optB88-vdW//rev-vdW-DF2 run on adsorbed CNC(CH2)NC on Ru(0001) (remark: the same calculation in rev-vdW-DF2 missed its lab check) finished: formation energy (against CH4(g), NH3(g) and H2(g)) = 5.37 eV
r2SCAN+rVV10//rev-vdW-DF2 run on adsorbed MoHCl4 on Mo(110) (remark: the same calculation in rev-vdW-DF2 missed its lab check; some starts fell apart, so it may be short-lived) finished: formation energy (against Mo(s), HCl(g) and H2(g)) = -6.39 eV
hybrid DFT (HSE06) run on an interstitial H2 molecule in amorphous InGaZnO4 (cooled at 3 K/ps), mean over sites beside voids, Fermi level at the conduction band minimum, against H2 gas (remark: a learned potential made the glass; not checked against measurements) finished: formation energy (charge 0, where H2 stays whole) = 0.29 eV
HISS run on F dopant at the O site of amorphous In-Ga-O with cation ratio In:Ga = 1:1, on a threefold O site with Ga (1.84, 1.85 Å) and In (2.18 Å) neighbors in the defect-free host, Fermi energy at the conduction band edge, with respect to ½F2 and ½O2 (remark: a learned potential made the glass; not checked against measurements; one site in one model) finished: formation energy (charge +1) = 0.14 eV, formation energy (charge -1) = 1.59 eV
optB88-vdW//rev-vdW-DF2 run on adsorbed CF3CO on Rh(111) (remark: the same calculation in rev-vdW-DF2 missed its lab check) finished: formation energy (against H2O(g), CH4(g), HF(g) and H2(g)) = 3.49 eV
r2SCAN+rVV10//rev-vdW-DF2 run on atomic O adsorbed on Ir(111) precovered with 3.9 CH per nm², 1.03 nm² cell (remark: the same calculation in rev-vdW-DF2 missed its lab check on clean surfaces) finished: formation energy (against H2O(g) and H2(g)) = 0.69 eV, change in adsorption energy from the clean surface (positive if weaker) = 0.27 eV
hybrid DFT (HSE06) run on N occupying the oxygen site in amorphous 1:3:2 In-Ga-Zn oxide, O site originally coordinated by Ga (1.89 Å) and three Zn (1.99, 1.99, 2.00 Å), E_F at the CBM, referenced to ½N2 and ½O2 (remark: a learned potential made the glass; not checked against measurements, and a related check on crystals missed; a single hole may be bound too weakly; one site in one model) finished: formation energy (charge 0) = 5.08 eV
optB88-vdW//rev-vdW-DF2 run on CHNC(CH3)NCH adsorbed on Al/Co-terminated CoAl(110) (remark: the same calculation in rev-vdW-DF2 missed its lab check) finished: formation energy (against CH4(g), NH3(g) and H2(g)) = 4.50 eV